{"formula": "Si₆Ge₃CSn₂", "sg": "Cm, monoclinic", "xc": "r2SCAN meta-GGA", "remark": "doubtful", "density of states within about 0.4 eV of the Fermi level [states/eV per atom]": 0.093}
{"formula": "Be4NiSi", "sg": "F-43m", "case": "neutral Be-on-Si antisite, 24-atom cell", "xc": "GGA-PBE", "remark": "doubtful: the average over energy may be far from the value at the Fermi level itself, and can even change the other way", "density of states within about 0.4 eV of the Fermi level [states/eV per atom]": 0.239}
{"formula": "MoSiC₂", "sg": "P-4m2, tetragonal", "case": "P(Mo) center, 1 in 8", "xc": "WC", "density of states within about 0.4 eV of the Fermi level [states/eV per atom]": 0.614}
{"formula": "Sn₄As₃", "sg": "R-3m, rhombohedral", "xc": "optB88-vdW", "density of states within about 0.4 eV of the Fermi level [states/eV per atom]": 0.326}